First-principles data

We ran TASK on Hg3SnS4 [Pm-3m] and found that its calculated band-gap energy is 0.00 eV. We ran GW (G₀W₀@PBE) on elemental chlorine [Cmce] and found that its calculated band-gap energy is 4.85 eV. We ran HSE06 on Zn$_2$SnCdO$_4$ [P2/m] (in the MgSnZn$_2$O$_4$ lattice) and found that its calculated band-gap energy is 0.92 eV. When SbGaS3 [R3m] is calculated with HSE06+D3, the calculated band-gap energy is 1.07 eV. When Cu$_4$Au$_3$Rh [I4/mmm] is calculated with PBEsol+SOC, the calculated band-gap energy is 0.00 eV. We ran optPBE-vdW on Tl$_4$CuIr$_3$La$_2$ [P$\bar{4}$m2] and found that its calculated band-gap energy is 0.00 eV. We ran HSEsol on Ni$_9$Co$_2$Fe [P4/mmm] (at a pressure of 8 GPa) and found that its calculated band-gap energy is 0.00 eV. When Al$_4$In$_3$LiCa$_2$ [P$\bar{4}$m2] is calculated with r²SCAN+rVV10, the calculated band-gap energy is 0.00 eV. We ran revPBE0 on CdGe$_2$O$_5$ [P$\bar{1}$] and found that its calculated band-gap energy is 4.34 eV. We ran HSE06 on Ga$_4$CuIr$_3$La$_2$ [P$\bar{4}$m2] (ε$_{biax}$ = +2% in the (110) plane) and found that its calculated band-gap energy is 0.00 eV. We ran HSE06 on Zr$_2$LaAg$_3$ [P4/mmm] and found that its calculated band-gap energy is 0.00 eV. When FeY$_2$O$_4$ [I4/mmm] is calculated with PBEsol+SOC, the calculated band-gap energy is 0.00 eV. When trifluorophosphine [P6$_3$mc] (at a pressure of 4 GPa) is calculated with MGGAC, the calculated band-gap energy is 6.83 eV. We ran r2SCAN on RbFeCl₃ [Pm3̄m, no. 221] (+0.75% [001] uniaxial strain) (remark: doubtful: the cell isn't fully relaxed) and found that its calculated band-gap energy is 0.00 eV. When Ge$_2$O$_3$ [R$\bar{3}$] is calculated with HSE06, the calculated band-gap energy is 4.00 eV. We ran r2SCAN on Pd$_2$Sc$_7$Te$_2$ [Imm2] and found that its calculated band-gap energy is 0.00 eV.